Task: estimate the r2SCAN meta-GGA result for hydrogen at the Σ19 (331)[1-10] symmetric tilt grain boundary in face-centered cubic copper (lowest-energy site, one solute atom per 1.11 nm²).
Answer: distance from the H solute to the nearest Cu atom 1.78 Å, Bader charge of the H solute -0.29 e and site volume of the H solute from Voronoi tessellation 7.5 Å³